Simulation summary

Q: What does ωB97M-V/SMD//B3LYP-D4 with no outer waters give for the [WOF5(OH)]²⁻ anion in water (pentagonal-bipyramidal environment, total spin 0)?
A: The W charge in Knizia's intrinsic atomic orbital scheme is 2.30 e, the mean IAO charge of the coordinated fluorine atoms is -0.62 e, the q_IAO(OH ligand) is -0.50 e, the IAO partial charge on the oxo oxygen is -0.70 e and the most positive IAO partial charge among the hydrogen atoms is 0.383 e.

Task: estimate the ωB97M-V/SMD//B3LYP-D4 with no outer waters result for aqueous [WO2(HPO4)(OH)(H2O)2]⁻ (distorted octahedral, singlet, ligand bound by 1 phosphoryl O, protonated at phosphoryl O; ligand, in any protonation state: phosphate).
Answer: W charge in Knizia's intrinsic atomic orbital scheme 2.05 e, intrinsic atomic orbital (IAO) charge of the HPO4 ligand -1.35 e, IAO atomic charge averaged over the oxo O atoms -0.72 e, IAO charge per coordinated H2O (avg.) 0.08 e, q_IAO(OH ligand) -0.42 e and most positive IAO partial charge among the hydrogen atoms 0.431 e

Task: estimate the ωB97M-V/SMD//B3LYP-D4 with no outer waters result for [WO2Cl2(H2O)2] in aqueous solution (distorted octahedral coordination, spin singlet).
Answer: W charge in Knizia's intrinsic atomic orbital scheme 1.81 e, mean IAO charge of the coordinated chlorine atoms -0.45 e, IAO charge per coordinated H2O (avg.) 0.16 e, IAO atomic charge averaged over the oxo O atoms -0.61 e and most positive IAO partial charge among the hydrogen atoms 0.444 e

Q: What does ωB97M-V/SMD//B3LYP-D4 with no outer waters give for aqueous [WO2Cl2(OH)2]²⁻ (distorted octahedral, singlet)?
A: The W charge in Knizia's intrinsic atomic orbital scheme is 1.95 e, the mean IAO charge of the coordinated chlorine atoms is -0.75 e, the IAO atomic charge averaged over the oxo O atoms is -0.75 e, the IAO charge per coordinated OH group (avg.) is -0.48 e and the most positive IAO partial charge among the hydrogen atoms is 0.387 e.

Q: What does ωB97M-V/SMD//B3LYP-D4 with no outer waters give for the aqueous [WO2(C2H4NO2)(OH)2]⁻ ion (distorted octahedral, singlet, ligand bound by 1 amine N and 1 carboxyl O; ligand, in any protonation state: glycinate)?
A: The W charge in Knizia's intrinsic atomic orbital scheme is 2.04 e, the intrinsic atomic orbital charge on the glycinate ligand is -0.56 e, the IAO charge per coordinated OH group (avg.) is -0.47 e, the IAO atomic charge averaged over the oxo O atoms is -0.77 e and the most positive IAO partial charge among the hydrogen atoms is 0.401 e.